## Al2Rh (Pmmm), on the lattice of Al2Cu
HSE12s results
remark: doubtful: it relaxed to a cell whose proportions differ from the given one's by over 8%
density of states N(E) averaged over approximately EF ± 0.2 eV: 0.252 states/eV per atom

## Hf2N2S (I4/mmm)
DFT-PBEsol results
one-third of the trace of the high-frequency dielectric tensor: 6.300
orientationally averaged refractive index in the long-wavelength limit: 2.510

## TiRu2RhAl2 (P4mm, no. 99)
WC results
E_f: -0.84 eV/atom

## Sc6GaN7 (I4/mmm, no. 139)
DFT-PBEsol results
G_VRH: 156.9 GPa
E_VRH: 377.6 GPa
elastic constant C11: 428.2 GPa
elastic constant C12: 84.56 GPa
elastic constant C13: 119.6 GPa
elastic constant C33: 402.5 GPa

## MgSn2 (C2/c), on the lattice of MgIn2
DFT-PBEsol results
density of states N(E) averaged over approximately EF ± 0.2 eV: 0.454 states/eV per atom
unscreened plasma energy averaged over polarisation directions: 7.034 eV
mean ρ0 × λ over crystal directions: 10.46 10⁻¹⁶ Ω m²

## HfSiO4 (I41/amd, no. 141)
SCAN0 results
theoretical band-gap energy: 8.24 eV
experimental value: HfSiO4 (amorphous): band gap = 6.0 eV

## MgAgZn (P-6m2, no. 187)
vdW-DF3-opt2 results
volume per atom: 17.3 A^3/atom

## SrInGa (P3m1, no. 156)
BEEF-vdW results
E_f: -0.40 eV/atom